DFT results

Within r2SCAN meta-GGA, a Zn atom (bonded to 4 O; 3.70 Å from the defect) at an O vacancy (charge +2; the missing O was bonded to 1 In, 1 Ga and 2 Zn; nearest metals Zn at 2.2 Å, In at 2.5 Å, Ga at 2.7 Å, Zn at 3.0 Å and In at 3.5 Å) in amorphous InGaZnO4 quenched at 3 K/ps (remark: such values missed their lab check; a learned potential made the glass; includes a lasting rearrangement of the glass) is found to have a zinc-67 quadrupolar coupling C_Q of 27.4 MHz and an EFG asymmetry parameter η of 0.66.